compound & space group & case & theory & result \\
\hline
SrIrPdGa$_2$ & I$\bar{4}$m2 & - & PBEsol+DMFT & largest local d moment surviving at long times in the paramagnet 0.000 μB; maximum short-time (τ = 0) d-shell moment 0.722 μB; QP mass enhancement 1.003 \\
Co$_6$ZnGaSn$_4$ & P6/mmm & - & PBEsol+DMFT & largest local d moment surviving at long times in the paramagnet 0.485 μB; maximum short-time (τ = 0) d-shell moment 1.420 μB; QP mass enhancement 1.878 \\
Ni$_5$Au & P4/mmm & - & PBEsol+DMFT & largest local d moment surviving at long times in the paramagnet 0.380 μB; maximum short-time (τ = 0) d-shell moment 1.042 μB; QP mass enhancement 2.530 \\
Sr$_2$Mn$_2$OSe$_2$F$_2$ & I4/mmm & - & PBEsol+DMFT & largest local d moment surviving at long times in the paramagnet 4.795 μB; maximum short-time (τ = 0) d-shell moment 4.816 μB \\
Fe3GaAl2 & P4/mmm & - & PBEsol+DMFT & largest local d moment surviving at long times in the paramagnet 0.649 μB; maximum short-time (τ = 0) d-shell moment 1.769 μB; QP mass enhancement 1.777 \\
TaNbW$_6$ & P4/mmm & - & PBEsol+DMFT & largest local d moment surviving at long times in the paramagnet 0.000 μB; maximum short-time (τ = 0) d-shell moment 1.692 μB; QP mass enhancement 1.007 \\
TiPt2S3Se3 & Cm & -2.25% biaxial strain in the (001) plane, other dimensions held & PBEsol+DMFT & largest local d moment surviving at long times in the paramagnet 0.038 μB; maximum short-time (τ = 0) d-shell moment 1.484 μB \\
TiTa$_3$ & C2/m & - & PBEsol+DMFT & largest local d moment surviving at long times in the paramagnet 0.207 μB; maximum short-time (τ = 0) d-shell moment 1.620 μB; QP mass enhancement 1.060 \\
NiCoSe$_2$ & R$\bar{3}$m & - & PBEsol+DMFT & largest local d moment surviving at long times in the paramagnet 1.013 μB; maximum short-time (τ = 0) d-shell moment 1.281 μB \\
NiAuSn$_2$ & P$\bar{3}$m1 & - & PBEsol+DMFT & largest local d moment surviving at long times in the paramagnet 0.060 μB; maximum short-time (τ = 0) d-shell moment 0.950 μB; QP mass enhancement 1.131 \\
LaScPd$_2$ & P4/mmm & - & PBEsol+DMFT & largest local d moment surviving at long times in the paramagnet 0.018 μB; maximum short-time (τ = 0) d-shell moment 0.729 μB; QP mass enhancement 1.005 \\
WVTe$_4$ & R3m & - & PBEsol+DMFT & largest local d moment surviving at long times in the paramagnet 0.783 μB; maximum short-time (τ = 0) d-shell moment 2.010 μB; QP mass enhancement 1.715 \\